We ran LDA on wz-AlN with In on 8.33% of all cation sites, ordered into alternate cation layers along c (mechanically free, Al44In4N48 cell, homogeneous polarity inversion along the layered hexagonal pathway) (remark: not checked against measurements) and found that its ferroelectric switching barrier is 249.0 meV per formula unit, its energy difference between the reversed and initial states at fixed dopant positions is 0.0 meV per formula unit and its half the switched polarization along c is 134.2 μC/cm².
When wurtzite-type AlN with scandium on 41.7% of the cation sites, filling adjoining basal planes sequentially (mechanically free, Al28Sc20N48 cell, homogeneous polarity inversion along the layered hexagonal pathway) is calculated with r2SCAN (remark: not checked against measurements), the ferroelectric switching barrier is 59.4 meV per formula unit and the energy difference between the reversed and initial states at fixed dopant positions is -8.0 meV per formula unit.
When polar orthorhombic (Pca21) Hf0.5Zr0.5O2 with Gd on 6.25% of the cation sites and compensating vacancies on 1.56% of the O sites ((001) film at -1% biaxial strain, one quasi-random Hf15Zr15Gd2O63 cell, lowest unconstrained path found for polarization reversal in 32 formula units) is calculated with HSE06 on r2SCAN+rVV10 geometries (remark: not checked against measurements), the ferroelectric switching barrier is 33.2 meV per formula unit.
We ran HSE06 on r2SCAN+rVV10 geometries on orthorhombic Pca21 ZrO2 in which Ce occupies 12.5% of the cation sites as a cluster of neighbouring dopants (uniform P → −P switching, O through the cation planes via Pbcm, unstressed Zr28Ce4O64 cell) (remark: not checked against measurements) and found that its ferroelectric switching barrier is 165.4 meV per formula unit.
When Si-doped, O-deficient polar orthorhombic Pca2_1 HfO2 with Si on 3.12% of cation sites and uncompensated vacancies on 3.12% of O sites (σ = 0, Hf31SiO62 SQS (one configuration), homogeneous P reversal through Pbcm, O anions traversing the metal planes) is calculated with LDA (remark: not checked against measurements), the ferroelectric switching barrier is 153.5 meV per formula unit, the energy difference between the reversed and initial states at fixed dopant positions is 15.3 meV per formula unit and the half the switched polarization along c is 71.3 μC/cm².
When In-doped wurtzite Al0.75Sc0.25N with In on 2.08% of cation sites (σ = 0, Al35Sc12InN48 SQS (one configuration), homogeneous P reversal, wurtzite → h-BN-like → inverted wurtzite) is calculated with r2SCAN (remark: not checked against measurements), the ferroelectric switching barrier is 138.1 meV per formula unit, the energy difference between the reversed and initial states at fixed dopant positions is 7.1 meV per formula unit and the half the switched polarization along c is 117.9 μC/cm².
When Si-doped, O-deficient polar orthorhombic Pca2_1 Hf0.5Zr0.5O2 with Si on 3.12% of cation sites and uncompensated vacancies on 1.56% of O sites (σ = 0, Zr16Hf15SiO63 SQS (one configuration), homogeneous P reversal through Pbcm, O anions traversing the metal planes) is calculated with LDA (remark: not checked against measurements), the ferroelectric switching barrier is 138.4 meV per formula unit, the energy difference between the reversed and initial states at fixed dopant positions is 10.7 meV per formula unit and the half the switched polarization along c is 69.0 μC/cm².
When wurtzite-type AlN with scandium on 16.7% of the cation sites, filling adjoining basal planes sequentially (Al40Sc8N48 cell at zero stress, most favorable ferroelectric switching path found without constraints in 48 formula units) is calculated with LDA (remark: not checked against measurements), the ferroelectric switching barrier is 79.0 meV per formula unit.
We ran r2SCAN on polar orthorhombic (Pca21) ZrO2 with Ge on 6.25% of the cation sites ((001) film at -3% biaxial strain, one quasi-random Zr30Ge2O64 cell, uniform polarization reversal with oxygen crossing the cation planes, through Pbcm) (remark: not checked against measurements) and found that its ferroelectric switching barrier is 113.2 meV per formula unit, its energy difference between the reversed and initial states at fixed dopant positions is 0.3 meV per formula unit and its half the switched polarization along c is 73.6 μC/cm².
When polar orthorhombic (Pca21) Hf0.5Zr0.5O2 with Lu on 12.5% of the cation sites and Nb on 12.5% of the cation sites (stress-free cell, one SQS of composition Hf12Zr12Lu4Nb4O64, uniform +P to -P reversal, polar ↔ spacer layers) is calculated with LDA (remark: not checked against measurements; the band's highest image may be no saddle; another path to the same state is lower), the ferroelectric switching barrier is 126.0 meV per formula unit.
We ran LDA on wurtzite AlN with La on 8.33% of the cation sites (stress-free, one quasi-random Al44La4N48 cell, uniform polarization reversal through the layered hexagonal structure) (remark: not checked against measurements) and found that its ferroelectric switching barrier is 230.0 meV per formula unit, its energy difference between the reversed and initial states at fixed dopant positions is 1.0 meV per formula unit and its half the switched polarization along c is 128.2 μC/cm².
When polar orthorhombic (Pca21) ZrO2 with Mg on 3.12% of the cation sites and compensating vacancies on 1.56% of the O sites ((111)-oriented film at 0% epitaxial strain, biaxial, one Zr31MgO63 special quasirandom structure, uniform switching through the Pbcm phase, oxygen ions passing through the cation planes) is calculated with HSE06 on r2SCAN+rVV10 geometries (remark: not checked against measurements), the ferroelectric switching barrier is 156.7 meV per formula unit.
When HfO2:Ce (Pca2₁, Ce on 3.12% of cation sites) (σ = 0, Hf31CeO64 SQS (one configuration), homogeneous P reversal through Pbcm, O anions traversing the metal planes) is calculated with PBEsol (remark: not checked against measurements), the ferroelectric switching barrier is 168.7 meV per formula unit, the energy difference between the reversed and initial states at fixed dopant positions is -0.1 meV per formula unit and the half the switched polarization along c is 68.4 μC/cm².
When HfO2 (polar orthorhombic, Pca2_1) co-doped with Y on 12.5% and Ce on 6.25% of cation sites, with charge-compensating vacancies on 3.12% of the O sublattice (σ = 0, Hf26Y4Ce2O62 SQS (one configuration), homogeneous P reversal through Pbcm, O anions traversing the metal planes) is calculated with HSE06 on r2SCAN+rVV10 geometries (remark: not checked against measurements; the polar phase is strongly distorted), the ferroelectric switching barrier is 226.8 meV per formula unit.
When wurtzite-structure Al0.67Sc0.33N with 12.5% cation-site occupancy by germanium and 4.17% charge-compensating metal-site vacancies (0 GPa, one Al24Sc16Ge6N48 quasirandom supercell, lowest of the unconstrained ferroelectric switching paths found, 48 formula units) is calculated with LDA (remark: not checked against measurements), the ferroelectric switching barrier is 42.4 meV per formula unit.
We ran LDA on Hf0.5Zr0.5O2 (polar orthorhombic, Pca2_1) co-doped with Al on 6.25% and Ge on 3.12% of cation sites, with charge-compensating vacancies on 1.56% of the O sublattice (zero stress, one Zr15Hf14Al2GeO63 SQS supercell, coherent switching path through the t-phase) (remark: not checked against measurements; the tetragonal structure is distorted) and found that its ferroelectric switching barrier is 54.2 meV per formula unit, its energy difference between the reversed and initial states at fixed dopant positions is 49.3 meV per formula unit and its half the switched polarization along c is 43.0 μC/cm².
When o-Hf0.5Zr0.5O2 (Pca2₁, polar) ((001)-oriented film at -1% biaxial strain, single Hf16Zr16O64 special quasirandom structure, lowest unconstrained polarization-switching path found for 32 formula units) is calculated with PBEsol (remark: not checked against measurements), the ferroelectric switching barrier is 30.4 meV per formula unit.
We ran HSE06 on r2SCAN+rVV10 geometries on Li and Ti co-doped wurtzite AlN (4.17% and 8.33% of cation sites, respectively) (σ = 0, Al42Ti4Li2N48 SQS (one configuration), homogeneous P reversal, wurtzite → h-BN-like → inverted wurtzite) (remark: not checked against measurements) and found that its ferroelectric switching barrier is 149.5 meV per formula unit.
We ran PBEsol on orthorhombic (oIII, Pca2_1) ZrO2 with 6.25% of its oxygen sites left vacant without charge compensation (uniform P → −P switching, O through the cation planes via Pbcm, unstressed Zr32O60 cell) (remark: not checked against measurements) and found that its ferroelectric switching barrier is 84.9 meV per formula unit, its energy difference between the reversed and initial states at fixed dopant positions is 3.5 meV per formula unit and its half the switched polarization along c is 61.7 μC/cm².
When Zn and Zr co-doped wurtzite AlN (16.7% and 16.7% of cation sites, respectively) (σ = 0, Al32Zn8Zr8N48 SQS (one configuration), homogeneous P reversal, wurtzite → h-BN-like → inverted wurtzite) is calculated with r2SCAN (remark: not checked against measurements), the ferroelectric switching barrier is 178.3 meV per formula unit, the energy difference between the reversed and initial states at fixed dopant positions is -7.8 meV per formula unit and the half the switched polarization along c is 119.0 μC/cm².
We ran PBEsol on polar orthorhombic (Pca21) HfO2 with Al on 12.5% of the cation sites, Ge on 6.25% of the cation sites and compensating vacancies on 3.12% of the O sites (stress-free, one quasi-random Hf26Al4Ge2O62 cell, uniform polarization reversal through the tetragonal structure) (remark: not checked against measurements; the polar phase is strongly distorted; the tetragonal structure is distorted) and found that its ferroelectric switching barrier is 38.3 meV per formula unit, its energy difference between the reversed and initial states at fixed dopant positions is 21.1 meV per formula unit and its half the switched polarization along c is 33.2 μC/cm².
We ran r2SCAN+rVV10 on HfO2 (polar orthorhombic, Pca2_1) co-doped with La on 12.5% and Ti on 6.25% of cation sites, with charge-compensating vacancies on 3.12% of the O sublattice (σ = 0, Hf26La4Ti2O62 SQS (one configuration), homogeneous P reversal through Pbcm, O anions traversing the metal planes) (remark: not checked against measurements; the polar phase is strongly distorted; includes an atom's hop to another site) and found that its ferroelectric switching barrier is 222.7 meV per formula unit, its energy difference between the reversed and initial states at fixed dopant positions is 93.9 meV per formula unit and its half the switched polarization along c is 80.6 μC/cm².
We ran r2SCAN+rVV10 on polar o-phase HfO2 with Zr replacing 75% of the cations plane by plane, in adjacent cation planes normal to its a axis (uniform P → −P switching, O through the cation planes via Pbcm, unstressed Zr24Hf8O64 cell) (remark: not checked against measurements) and found that its ferroelectric switching barrier is 138.4 meV per formula unit, its energy difference between the reversed and initial states at fixed dopant positions is 0.0 meV per formula unit and its half the switched polarization along c is 66.8 μC/cm².
When polar orthorhombic (Pca21) HfO2 with Al on 6.25% of the cation sites and compensating vacancies on 1.56% of the O sites ((001)-oriented film at -2% epitaxial strain, biaxial, one Hf30Al2O63 special quasirandom structure, uniform switching through the Pbcm phase, oxygen ions passing through the cation planes) is calculated with r2SCAN+rVV10 (remark: not checked against measurements), the ferroelectric switching barrier is 135.0 meV per formula unit, the energy difference between the reversed and initial states at fixed dopant positions is 15.2 meV per formula unit and the half the switched polarization along c is 70.7 μC/cm².
When Hf0.5Zr0.5O2 (polar orthorhombic, Pca2_1) co-doped with Gd on 6.25% and Ti on 3.12% of cation sites, with charge-compensating vacancies on 1.56% of the O sublattice (zero stress, one Zr15Hf14Gd2TiO63 SQS supercell, coherent switching path through the t-phase) is calculated with r2SCAN+rVV10 (remark: not checked against measurements), the ferroelectric switching barrier is 31.7 meV per formula unit, the energy difference between the reversed and initial states at fixed dopant positions is 3.1 meV per formula unit and the half the switched polarization along c is 48.0 μC/cm².
We ran PBEsol on polar orthorhombic (Pca21) ZrO2 with Ca on 3.12% of the cation sites and compensating vacancies on 1.56% of the O sites ((001) film at 0% biaxial strain, one quasi-random Zr31CaO63 cell, uniform polarization reversal with the polar and spacer layers swapping roles) (remark: not checked against measurements) and found that its ferroelectric switching barrier is 41.7 meV per formula unit, its energy difference between the reversed and initial states at fixed dopant positions is 18.3 meV per formula unit and its half the switched polarization along c is 49.8 μC/cm².
We ran PBEsol on AlN in the wurtzite structure (stress-free, uniform polarization reversal through the layered hexagonal structure) (remark: not checked against measurements) and found that its ferroelectric switching barrier is 194.5 meV per formula unit.
We ran HSE06 on r2SCAN+rVV10 geometries on polar orthorhombic (Pca21) Hf0.5Zr0.5O2 with La on 6.25% of the cation sites and compensating vacancies on 1.56% of the O sites (stress-free, one quasi-random Hf15Zr15La2O63 cell, uniform polarization reversal with the polar and spacer layers swapping roles) (remark: not checked against measurements) and found that its ferroelectric switching barrier is 48.5 meV per formula unit.
We ran LDA on Lu-doped wurtzite AlN with Lu on 16.7% of cation sites ((0001)-oriented film at -3% biaxial strain, single Al40Lu8N48 special quasirandom structure, lowest unconstrained polarization-switching path found for 48 formula units) (remark: not checked against measurements) and found that its ferroelectric switching barrier is 85.8 meV per formula unit.
When polar orthorhombic (Pca21) HfO2 with Sc on 3.12% of the cation sites and Nb on 3.12% of the cation sites (σ = 0, Hf30ScNbO64 SQS (one configuration), homogeneous P reversal through Pbcm, O anions traversing the metal planes) is calculated with r2SCAN (remark: not checked against measurements), the ferroelectric switching barrier is 177.7 meV per formula unit, the energy difference between the reversed and initial states at fixed dopant positions is -0.1 meV per formula unit and the half the switched polarization along c is 69.4 μC/cm².
When polar orthorhombic (Pca21) Hf0.5Zr0.5O2 with Sc on 12.5% of the cation sites and Ta on 12.5% of the cation sites (0 GPa, one Hf12Zr12Sc4Ta4O64 quasirandom supercell, lowest of the unconstrained ferroelectric switching paths found, 32 formula units) is calculated with r2SCAN+rVV10 (remark: not checked against measurements; the saddle is unconfirmed), the ferroelectric switching barrier is 39.7 meV per formula unit.
We ran r2SCAN on La-doped wurtzite Al0.83Sc0.17N with La on 16.7% of cation sites (0 GPa, one Al32Sc8La8N48 quasirandom supercell, lowest of the unconstrained ferroelectric switching paths found, 48 formula units) (remark: not checked against measurements; the path passes a structure below both polar states) and found that its ferroelectric switching barrier is 14.5 meV per formula unit.